DFT results

crystal; system; functional; remark; result
Ge(100)-2×1 with both atoms of every dimer capped by a single H; reaction Ge-H* + SiH2Cl2 → Ge-SiH2Cl* + HCl (ligand exchange on a hydrogen-ended surface), 1.28 nm² supercell; transition-state theory on RPBE//r2SCAN+rVV10; not checked against measurements; "log10 of the rate of crossing the barrier in s⁻¹ (from the gas at 1 Torr, per free site, 100 °C) -26.6; log10 of the rate of crossing the barrier in s⁻¹ (from the gas at 1 Torr, per free site, 200 °C) -20.5; log10 of the rate of crossing the barrier in s⁻¹ (from the gas at 1 Torr, per free site, 300 °C) -16.5; log10 of the rate of crossing the barrier in s⁻¹ (from the gas at 1 Torr, per free site, 400 °C) -13.7"
hydroxylated α-Al2O3(0001) slab carrying 15.3 bridging OH groups per square nanometre; "reaction O-BCl2* + H2O → O-BCl(OH)* + HCl (co-reactant's ligand exchange; following O-H* + BCl3 → O-BCl2* + HCl; the grafted B is bonded to one O of the surface), cell area 1.37 nm²"; transition-state theory on HSE06-D3(BJ)//r2SCAN+rVV10; "r2SCAN+rVV10 missed its lab check on barriers; a lower path may exist"; "log10 of the rate of crossing the barrier in s⁻¹ (from the gas at 1 Torr, per free site, 100 °C) 3.2; log10 of the rate of crossing the barrier in s⁻¹ (from the gas at 1 Torr, per free site, 200 °C) 2.7; log10 of the rate of crossing the barrier in s⁻¹ (from the gas at 1 Torr, per free site, 300 °C) 2.4; log10 of the rate of crossing the barrier in s⁻¹ (from the gas at 1 Torr, per free site, 400 °C) 2.2; log10 of the rate constant of crossing the barrier in s⁻¹ (from the adsorbed state, 100 °C) 5.6; log10 of the rate constant of crossing the barrier in s⁻¹ (from the adsorbed state, 200 °C) 6.8"
SiO2(101) surface (α-cristobalite) bearing 4.9 OH/nm² as single silanols; "reaction O-Sb(NMe2)2* + H → O-Sb(NMe2)(NMeCH2)* + H2 (hydrogen abstraction by a radical; following O-H* + Sb(NMe2)3 → O-Sb(NMe2)2* + HNMe2; the grafted Sb is bonded to one O of the surface), 1.63 nm² supercell"; transition-state theory on HSE06-D3(BJ)//r2SCAN+rVV10; not checked against measurements; "log10 of the rate of crossing the barrier in s⁻¹ (from the gas at 1 Torr, per free site, 100 °C) 4.9; log10 of the rate of crossing the barrier in s⁻¹ (from the gas at 1 Torr, per free site, 200 °C) 4.9; log10 of the rate of crossing the barrier in s⁻¹ (from the gas at 1 Torr, per free site, 300 °C) 5.0; log10 of the rate of crossing the barrier in s⁻¹ (from the gas at 1 Torr, per free site, 400 °C) 5.0"
clean InN (11-20); "reaction GeH4(g) → GeH3* + H* (dissociative adsorption; GeH3 goes to the N atom and H to the In atom) at two bonded surface atoms (bare In and bare N), 1.40 nm² supercell"; transition-state theory on ωB97M-V//r2SCAN+rVV10; r2SCAN+rVV10 missed its lab check on barriers; "log10 of the rate of crossing the barrier in s⁻¹ (from the gas at 1 Torr, per free site, 400 °C) 1.2; log10 of the rate of crossing the barrier in s⁻¹ (from the gas at 1 Torr, per free site, 550 °C) 1.5; log10 of the rate of crossing the barrier in s⁻¹ (from the gas at 1 Torr, per free site, 700 °C) 1.7; log10 of the rate constant of crossing the barrier in s⁻¹ (from the adsorbed state, 400 °C) 7.1; log10 of the rate constant of crossing the barrier in s⁻¹ (from the adsorbed state, 550 °C) 8.0; log10 of the rate constant of crossing the barrier in s⁻¹ (from the adsorbed state, 700 °C) 8.6"
CuCl (110); ligand transfer Cl* + HCOOH → HCOO* + HCl, which hands HCOO to a top Cu atom (originally bonded to 3 Cl), 1.60 nm² supercell; transition-state theory on ωB97M-V//r2SCAN+rVV10; "r2SCAN+rVV10 missed its lab check on barriers; a lower path may exist; the whole slab distorted, so it may not be the real surface"; "log10 of the rate of crossing the barrier in s⁻¹ (from the gas at 1 Torr, per free site, 150 °C) -9.2; log10 of the rate of crossing the barrier in s⁻¹ (from the gas at 1 Torr, per free site, 250 °C) -7.2; log10 of the rate of crossing the barrier in s⁻¹ (from the gas at 1 Torr, per free site, 350 °C) -5.8; log10 of the rate constant of crossing the barrier in s⁻¹ (from the adsorbed state, 150 °C) -3.0; log10 of the rate constant of crossing the barrier in s⁻¹ (from the adsorbed state, 250 °C) -0.1; log10 of the rate constant of crossing the barrier in s⁻¹ (from the adsorbed state, 350 °C) 1.8"
amorphous AlOF; ligand transfer F* + GeCl4 → Cl* + GeFCl3, which hands Cl to a top Al atom (originally bonded to 4 F and 2 O), 1.39 nm² cell; transition-state theory on ωB97M-V//r2SCAN+rVV10; "r2SCAN+rVV10 missed its lab check on barriers; one site of one small amorphous model; the starting site has a lower form"; "log10 of the rate of crossing the barrier in s⁻¹ (from the gas at 1 Torr, per free site, 150 °C) -4.4; log10 of the rate of crossing the barrier in s⁻¹ (from the gas at 1 Torr, per free site, 250 °C) -3.4; log10 of the rate of crossing the barrier in s⁻¹ (from the gas at 1 Torr, per free site, 350 °C) -2.8; log10 of the rate constant of crossing the barrier in s⁻¹ (from the adsorbed state, 150 °C) 0.8; log10 of the rate constant of crossing the barrier in s⁻¹ (from the adsorbed state, 250 °C) 2.9; log10 of the rate constant of crossing the barrier in s⁻¹ (from the adsorbed state, 350 °C) 4.3"
otherwise clean InP(111)A with the 2×2 reconstruction; "reaction AsH3(g) + CH3* → AsH2* + CH4(g) (exchange with a surface group; the molecule's H atom bonds to the surface group's C atom, and the rest of the molecule stays on the surface) at a surface In atom, neighbouring P capped by H, 1.80 nm² simulation cell"; transition-state theory on rev-vdW-DF2//r2SCAN+rVV10; not checked against measurements; "log10 of the rate of crossing the barrier in s⁻¹ (from the gas at 1 Torr, per free site, 400 °C) -1.8; log10 of the rate of crossing the barrier in s⁻¹ (from the gas at 1 Torr, per free site, 550 °C) -1.1; log10 of the rate of crossing the barrier in s⁻¹ (from the gas at 1 Torr, per free site, 700 °C) -0.6; log10 of the rate constant of crossing the barrier in s⁻¹ (from the adsorbed state, 400 °C) 5.7; log10 of the rate constant of crossing the barrier in s⁻¹ (from the adsorbed state, 550 °C) 6.7; log10 of the rate constant of crossing the barrier in s⁻¹ (from the adsorbed state, 700 °C) 7.4"
β-Si3N4(0001) with NH2 and NH coverages of 6.0 and 6.0 nm⁻²; "etch step (*N)2(*NH)HfF + HF(g) → (*N)2HfF2···*NH2 (HF adding across the Hf-N back bond (to *NH); Hf in place of the reacting Si atom; the site also has a dative bond to *NH), cell area 1.50 nm²"; transition-state theory on r2SCAN+rVV10; this method missed its lab check on barriers; "log10 of the rate of crossing the barrier in s⁻¹ (from the gas at 1 Torr, per free site, 250 °C) 4.0; log10 of the rate of crossing the barrier in s⁻¹ (from the gas at 1 Torr, per free site, 600 °C) 3.7; log10 of the rate constant of crossing the barrier in s⁻¹ (from the adsorbed state, 25 °C) 1.4; log10 of the rate constant of crossing the barrier in s⁻¹ (from the adsorbed state, 250 °C) 6.5; log10 of the rate constant of crossing the barrier in s⁻¹ (from the adsorbed state, 600 °C) 9.3"
bare GaP(110); "reaction GeH4(g) → GeH3* + H* (dissociative adsorption; GeH3 goes to the Ga atom and H to the P atom) at two bonded surface atoms (bare Ga and bare P), cell area 1.25 nm²"; transition-state theory on rev-vdW-DF2//r2SCAN+rVV10; r2SCAN+rVV10 missed its lab check on barriers; "log10 of the rate of crossing the barrier in s⁻¹ (from the gas at 1 Torr, per free site, 400 °C) -2.7; log10 of the rate of crossing the barrier in s⁻¹ (from the gas at 1 Torr, per free site, 550 °C) -1.5; log10 of the rate of crossing the barrier in s⁻¹ (from the gas at 1 Torr, per free site, 700 °C) -0.6; log10 of the rate constant of crossing the barrier in s⁻¹ (from the adsorbed state, 400 °C) 4.4; log10 of the rate constant of crossing the barrier in s⁻¹ (from the adsorbed state, 550 °C) 5.9; log10 of the rate constant of crossing the barrier in s⁻¹ (from the adsorbed state, 700 °C) 7.0"
amorphous InGaZnO4 with 6.9 OH per nm²; reaction OH* + aniline → NHPh* + H2O (surface group's replacement), 1.16 nm² cell; transition-state theory on r2SCAN+rVV10; "not checked against measurements; a higher saddle may lie on the way; one patch of a glass that a learned potential made; the barrier may be largely the molecule's release from another site; the products lie above the transition state"; "log10 of the rate of crossing the barrier in s⁻¹ (from the gas at 1 Torr, per free site, 300 °C) 4.4; log10 of the rate of crossing the barrier in s⁻¹ (from the gas at 1 Torr, per free site, 400 °C) 3.8; log10 of the rate constant of crossing the barrier in s⁻¹ (from the adsorbed state, 100 °C) 3.3; log10 of the rate constant of crossing the barrier in s⁻¹ (from the adsorbed state, 200 °C) 5.4; log10 of the rate constant of crossing the barrier in s⁻¹ (from the adsorbed state, 300 °C) 6.7; log10 of the rate constant of crossing the barrier in s⁻¹ (from the adsorbed state, 400 °C) 7.7"
chlorinated (-111)-oriented slab of monoclinic HfO2 with 9.2 × 10¹⁴ chlorine atoms per cm²; ligand transfer Cl* + SiI(CH3)3 → I* + SiCl(CH3)3, which hands I to a top Hf atom (originally bonded to 4 O and 3 Cl), 1.31 nm² supercell; transition-state theory on RPBE//r2SCAN+rVV10; "r2SCAN+rVV10 missed its lab check on barriers; a lower path may exist; includes the strain of a crowded layer"; "log10 of the rate of crossing the barrier in s⁻¹ (from the gas at 1 Torr, per free site, 150 °C) -35.1; log10 of the rate of crossing the barrier in s⁻¹ (from the gas at 1 Torr, per free site, 250 °C) -28.4; log10 of the rate of crossing the barrier in s⁻¹ (from the gas at 1 Torr, per free site, 350 °C) -23.8"
pristine GaN(10-10); etch step NF3(g) → 3 F (each on 1 Ga) + N (on 1 N), which frees N2, with the surface's Ga-N formed, and Ga-N and Ga-N parted (NF3 breaking its N-F bond), cell area 0.99 nm²; transition-state theory on RPBE//r2SCAN+rVV10; not checked against measurements; "log10 of the rate of crossing the barrier in s⁻¹ (from the gas at 1 Torr, per free site, 25 °C) -3.3; log10 of the rate of crossing the barrier in s⁻¹ (from the gas at 1 Torr, per free site, 250 °C) -0.8; log10 of the rate of crossing the barrier in s⁻¹ (from the gas at 1 Torr, per free site, 600 °C) 0.7"